Computed values

r2SCAN meta-GGA run on tetragonal zirconium iron phosphide (ZrFe4P2) (space group P42/mnm, #136) finished: atomic volume = 12.8 Å³/atom
r2SCAN+rVV10 run on trigonal lithium strontium magnesium nitride (LiSrMgN2) (space group P3m1, #156) finished: heat of formation = -0.57 eV/atom
r2SCAN meta-GGA run on trigonal lithium chromium oxide (Li2Cr2O7) (space group P-31m, #162) finished: atomic volume = 13.6 Å³/atom
r2SCAN meta-GGA run on tetragonal lead europium tin telluride (PbEu2SnTe4) (space group P4/mmm, #123) finished: ρ_calc = 6.81 g cm⁻³, formation energy with respect to competing phases = 11 meV atom⁻¹, cohesive energy = 3.61 eV/atom
r2SCAN meta-GGA run on tetragonal thallium tin telluride (TlSnTe2) (space group I-42m, #121) finished: ρ_calc = 6.87 g cm⁻³, formation energy with respect to competing phases = 33 meV atom⁻¹, cohesive energy = 2.75 eV/atom
r2SCAN+rVV10 run on tetragonal Th2OCl (space group P4/nmm, #129) finished: heat of formation = -2.07 eV/atom
DFT (PBE) run on hexagonal Sc-Fe-Co compound Sc2Fe3Co (space group P63/mmc, #194) finished: ρ_calc = 6.20 g cm⁻³, formation energy with respect to competing phases = 12 meV atom⁻¹, cohesive energy = 4.96 eV/atom, density of states at the Fermi energy = 0.66 per eV per atom
DFT (PBE) run on tetragonal iridium platinum boride (Ir2Pt6B) (space group I4/mmm, #139) finished: net magnetization = 0.00 μB per atom
r2SCAN meta-GGA run on K2SnBr6 (space group P21/c) finished: theoretical E_g^dir = 2.22 eV
r2SCAN meta-GGA run on cubic KBaNbTcO6 (space group F-43m, #216) finished: atomic volume = 12.9 Å³/atom
r2SCAN meta-GGA run on NaLuF4 (space group I41/amd) finished: ρ_calc = 6.05 g cm⁻³, formation energy with respect to competing phases = 18 meV atom⁻¹, cohesive energy = 5.42 eV/atom
HSE06 hybrid DFT run on CsSrBr3 (space group P4/mbm) finished: heat of formation = -2.20 eV/atom
r2SCAN+D4 run on monoclinic MoO3·2H2O (space group Cm, #8) finished: net magnetization = 0.00 μB per atom
r2SCAN+U run on cubic lead manganese oxide (PbMnO3) (space group Fd-3m, #227) finished: net magnetization = 0.55 μB per atom
r2SCAN+D4 run on triclinic N2S4O2 (space group P-1, #2) finished: theoretical E_g^dir = 2.53 eV
r2SCAN meta-GGA run on orthorhombic RbSbSiO5 (space group Immm, #71) finished: ρ_calc = 4.37 g cm⁻³, formation energy with respect to competing phases = 113 meV atom⁻¹, cohesive energy = 4.95 eV/atom
DFT (PBE) run on NbO (space group Pm-3m) finished: bulk modulus K = 244 GPa
r2SCAN meta-GGA run on HfFe2P2 (space group Pnma) finished: bulk modulus K = 229 GPa
r2SCAN meta-GGA run on MnAlSi (space group P4/nmm) finished: theoretical E_g^dir = 1.20 eV
HSE06 hybrid DFT run on triclinic Li2SrP4O12 (space group P1, #1) finished: net magnetization = 0.00 μB per atom
HSE06 hybrid DFT run on triclinic Cs2TiSiS5 (space group P-1, #2) finished: theoretical bandgap energy = 2.17 eV
r2SCAN meta-GGA run on orthorhombic MnFeO2(OH)2 (space group Fdd2, #43) finished: heat of formation = -1.55 eV/atom
r2SCAN+rVV10 run on Cs3MnCl5 (space group I4/mcm) finished: theoretical bandgap energy = 4.14 eV
r2SCAN meta-GGA run on CdCr3O6 (space group R3) finished: ρ_calc = 5.89 g cm⁻³, formation energy with respect to competing phases = 73 meV atom⁻¹, cohesive energy = 4.93 eV/atom